Formula & System & Functional & Remark & Result \\
\hline
Mo-substituted ZnO (P63mc, Zn-site dopant fraction 1.39%, dopant density 5.9×10²⁰ cm⁻³) & neutral dopant in a 3m configuration, repeated periodically, cell clamped at the dopant-free r2SCAN lattice, SO coupling ignored & LAK on r2SCAN geometries & not checked against measurements & band center of the majority-spin Mo d impurity band in the conduction band relative to E$_{VBM}$ 3.34 eV; onset of the majority-spin Mo d-derived states in the conduction band above the VBM 3.07 eV; top of the spin-majority Mo d-derived band in the CB, measured from the VBM 4.26 eV; occupation of the majority-spin Mo d level in the conduction band 0.0 %; fraction on Mo of the Mo d level in the majority-spin conduction band 50 % \\
CHOH adsorbed on Ir(111) precovered with 1.9 (EtCp) per nm² & 1.61 nm² cell & r2SCAN+rVV10//rev-vdW-DF2 & the same calculation in rev-vdW-DF2 missed its lab check on clean surfaces; the clean surface's cell may differ in width & ΔE$_{ads}$ relative to the clean surface (positive = weaker adsorption) 0.24 eV \\